Calculations on chalcopyrite zinc silicon arsenide in #122 (-3% (100) biaxial strain) with PBEsol+U yield a m$_{h}$* (harmonic average over directions) of 0.173 m0, a strain-induced change in total energy of 15.31 meV/atom and a ⟨σ$_{∥}$⟩ (tension positive) of -3.938 GPa.

Calculations on C1 Hf4 N2 in #139 with PBEsol yield a formation enthalpy of -1.40 eV atom⁻¹.

With SCAN, we obtain for an atomically thin sheet of aluminum monosulfide (AlS) (keeping the GaS lattice) an ionization energy of 6.29 eV.

Calculations on GaAlNAs in Pmm2 with revPBE (remark: doubtful: it includes the strain energy of another functional's geometry) yield a formation enthalpy of -0.32 eV atom⁻¹.

With PBE, we obtain for Al4PAs2Sb in Amm2 (remark: doubtful) a low-frequency dielectric constant of 12.0.

With PBEsol, we obtain for ordered In$_{0.75}$Al$_{0.25}$P in #217 a formation enthalpy of 0.10 eV atom⁻¹.

With PBE, we obtain for Ge1 O12 Si1 Sn2 Zn4 in #146 an a-axis lattice constant of 5.168 angstrom, a c of 27.21 angstrom, a D$_{calc}$ of 6.268 g/cm3 and a ⟨d$_{NN}$⟩ of 1.924 angstrom.

With PET-OMat-S (machine-learned potential), we obtain for In1 Mn3 Zn2 in #123 (remark: without LO-TO splitting) a highest-frequency Γ mode without LO–TO splitting of 225 cm^-1.

With HSE06@PBE, we obtain for Hf2 O8 Si1 Sn1 in #119 a computed bandgap of 5.33 eV.

Calculations on a sheet of InI3 with PBEsol yield an ionization energy of 6.31 eV.

Calculations on trigonal tellurium (-1% (0001) biaxial strain) with PBE yield a lattice strain Δd/d$_{0}$ of the (0001) planes of 0.630 %.

With PBEsol, we obtain for Ga2Al2P3As in Amm2 a low-frequency dielectric constant of 12.0.

With PBE, we obtain for Cd4ZnSe4Te in R3m (+2% uniaxial strain along [0001], other dimensions held) a strain-induced change in total energy of 2.351 meV/atom and a uniaxial normal stress (compression negative) of 1.455 GPa.

Calculations on AlB3P4 in Pmm2 (at 1.5 GPa) with PBE+D3(BJ) yield an a-axis lattice constant of 3.334 angstrom, a lattice parameter b of 6.516 angstrom, a c of 5.966 angstrom, a D$_{calc}$ of 2.349 g/cm3, a ⟨d$_{NN}$⟩ of 1.908 angstrom and a first-shell ⟨d⟩ at the P site of 1.909 angstrom.

With PBEsol, we obtain for wurtzite GeC in P63mc (at 1.5 GPa) a computed bandgap of 2.28 eV.

Calculations on ordered Cd$_{0.2}$Zn$_{0.8}$S in #119 (+1% (110) biaxial strain) with PBE yield a lattice strain Δd/d$_{0}$ of the (110) planes of -1.230 %.